Computed values

Compound  System  Functional  Remark  log10 of the forward rate coefficient in s⁻¹ at 200 °C  log10 of the forward rate coefficient in s⁻¹ at 300 °C  log10 of the forward rate coefficient in s⁻¹ at 400 °C
the reaction Cu(P(CH3)3)(acac)* → Cu(P(CH3)3)* + acac* on Al-terminated θ-CuAl2(001) precovered with 21.9 Cu per nm²  1.83 nm² cell, acac: acetylacetonate  harmonic transition-state theory on rev-vdW-DF2  this method missed its lab check on clean surfaces' barriers; the surface itself rearranges; a bond is so stretched that an adsorbate may be little more than its pieces; the layer rearranges into a lower form than its reference; an adsorbed state may be short-lived; it may split as it lands; the saddle has no imaginary mode on a rigid slab; counts from the reactant's rearranged layer; the layer is metastable; may be too fast, as any rise to the separated fragments isn't counted  8.4  9.1  9.6